Calculated properties

* SnAu2F8, Hg substituting for Au in a sheet, 1 in 6: hybrid DFT (HSE06) calculated energy gap between occupied and unoccupied states 2.002 eV, total spin moment per cell 1 Bohr magnetons, largest local spin magnetic moment μ_spin 0.540 Bohr magnetons
* V2CaO5 (P2_1/m, #11), Lu on the Ca site (Lu_Ca), 1 out of 4: r²SCAN+D3(BJ) calculated energy gap between occupied and unoccupied states 0.000 eV
* Zn4SnGeO8 (C2/m), neutral Ge-on-Zn antisite (4-fold site), 28-atom cell: BLYP calculated energy gap between occupied and unoccupied states 0.086 eV
* Al2Ga4P3Sb3 (Cm, #8), Ge on the Al site (Ge_Al) (next to 2 P and 2 Sb), 1 out of 6: DFT-PBEsol calculated energy gap between occupied and unoccupied states 0.000 eV
* VMo3SeTe7 (P3m1, #156): rVV10 (remark: doubtful: the moment doesn't fit the electron count, so bands are partly filled on this k-mesh) calculated energy gap between occupied and unoccupied states 0.000 eV
* wurtzite ZnO, Te on the Zn site (Te_Zn), 25% Te doping: DFT (r2SCAN) calculated energy gap between occupied and unoccupied states 0.000 eV
* MnNaCs2H6 (P-3m1, #164): hybrid DFT (HSE06) calculated energy gap between occupied and unoccupied states 2.463 eV, largest local spin magnetic moment μ_spin 1.776 Bohr magnetons
* SrTeO4 (C2/c, #15), neutral Sr-on-Te antisite (Sr_Te), supercell of 24 atoms: r²SCAN+SOC calculated energy gap between occupied and unoccupied states 0.509 eV
* stannite-type SnCdCu2Te4, As on the Cd site (As_Cd), 1 out of 4: hybrid DFT (HSE06) calculated energy gap between occupied and unoccupied states 0.000 eV
* tausonite (TiSrO3), Si on the O site (Si_O), 1 out of 24: hybrid DFT (HSE06) calculated energy gap between occupied and unoccupied states 0.308 eV, total spin moment per cell 2 Bohr magnetons, largest local spin magnetic moment μ_spin 0.490 Bohr magnetons
* RaHN (I4mm, #107), C on the N site (C_N), 1 out of 8: hybrid DFT (HSE06) calculated energy gap between occupied and unoccupied states 0.000 eV, total spin moment per cell 1 Bohr magnetons, largest local spin magnetic moment μ_spin 0.403 Bohr magnetons
* La3CrAlS7 (P63): hybrid DFT (HSE06) calculated energy gap between occupied and unoccupied states 1.805 eV, largest local spin magnetic moment μ_spin 3.597 Bohr magnetons
* RbLiCrO4 (P31c), H substituting for O (5-fold site), 1 in 24: DFT-PBEsol (remark: doubtful: the cell's symmetry or starting geometry may have kept it from a lower structure) calculated energy gap between occupied and unoccupied states 0.000 eV
* Mg3Zn3S4Se2 (Cm), As substituting for Se (next to 2 Mg and 2 Zn), 1 in 6: DD-r²SCANH calculated energy gap between occupied and unoccupied states 2.164 eV, total spin moment per cell 1 Bohr magnetons, largest local spin magnetic moment μ_spin 0.359 Bohr magnetons
* H4CoO2Br2 (C2/m, #12), neutral Co-on-Br antisite (Co_Br), supercell of 27 atoms: HSE12s calculated energy gap between occupied and unoccupied states 2.675 eV, total spin moment per cell 11 Bohr magnetons, largest local spin magnetic moment μ_spin 2.686 Bohr magnetons
* WSTe (P-6m2), Cl substituting for Te, 1 in 8: rVV10 calculated energy gap between occupied and unoccupied states 0.000 eV
* ordered InAs0.5Sb0.5 (Cm, #8), Mg on the In site (Mg_In) (site 6 of 8), 1 out of 24: DFT (r2SCAN) calculated energy gap between occupied and unoccupied states 0.000 eV
* rocksalt InN (Fm-3m, #225), Pd on the In site (Pd_In), 25% Pd doping: DFT-PBEsol (remark: doubtful: a missing or small moment may come from starting with too little spin, or none) calculated energy gap between occupied and unoccupied states 0.000 eV
* ZnCu2GeTe4 (I-42m, #121), Rh on the Zn site (Rh_Zn), 1 out of 5: AM05 calculated energy gap between occupied and unoccupied states 0.000 eV
* tetradymite-type Bi2Te2Se, Si on the Bi site (Si_Bi), 1 out of 14: rVV10 calculated energy gap between occupied and unoccupied states 0.000 eV
* zircon-type VLuO4, Ta on the Lu site (Ta_Lu), 1 out of 6: HISS calculated energy gap between occupied and unoccupied states 2.950 eV, total spin moment per cell 2 Bohr magnetons, largest local spin magnetic moment μ_spin 0.685 Bohr magnetons
* AlGa3NP3 (P3m1, #156), neutral Ga interstitial (Ga_i), supercell of 32 atoms: DFT-PBEsol calculated energy gap between occupied and unoccupied states 0.000 eV
* Hg3Cd3S2Te4 (Pm, #6), neutral Cd vacancy defect (Vac_Cd) (next to 4 Te), supercell of 24 atoms: N12 calculated energy gap between occupied and unoccupied states 0.000 eV
* SnZrTeS3, Bi on the S site (Bi_S) (site 1 of 3) in a sheet, 1 out of 18: hybrid DFT (HSE06) (remark: doubtful: the step to a band edge, which was taken from another method's bands, may not hold here) calculated energy gap between occupied and unoccupied states 0.000 eV